DFT results

Q: What does DFT-r2SCAN give for the (121) surface of MnRh4 [I4/m]?
A: The work function Φ is 4.88 eV.

Task: estimate the AFQMC on cohesion (against r2SCAN) result for defect chalcopyrite Ga$_2$ZnTe$_4$ [I$\bar{4}$].
Answer: auxiliary-field quantum Monte Carlo correction to the cohesive energy 0.07 eV/atom

Q: What does DFT-r2SCAN give for the Co$_2$Fe$_{13}$ (310) surface [C2/m]?
A: The γ$_{surf}$ is 2.63 J m-2.

Q: What does DFT-r2SCAN give for Co$_5$Fe$_2$ [C2/m]?
A: The maximum on-site magnetic moment is 3.00 μ_B, the magnetic polarization J is 2.26 T, the magnitude of the spin polarization at the Fermi level is 62 % and the E(lowest non-FM order) − E(FM) is 165 meV per magnetic atom.

Task: estimate the DFT-r2SCAN result for RbBSe3 [P21/c].
Answer: E$_{form}$ -0.67 eV/atom

Q: What does DFT-HSE06 give for InYO$_3$ [P6$_3$cm]?
A: The magnetization M is 0.00 Bohr magnetons per atom.

In experiments on TiSi (Pnma), the band gap is 0 eV (metallic, no gap).
Q: What does DFT-r2SCAN give for FeB-type TiSi [Pnma]?
A: The theoretical band gap is 0.00 eV.

Q: What does DFT-r2SCAN give for ZrAg$_2$TeO$_6$ [R$\bar{3}$]?
A: The rigidity modulus is 74 GPa and the Young's modulus E is 195 GPa.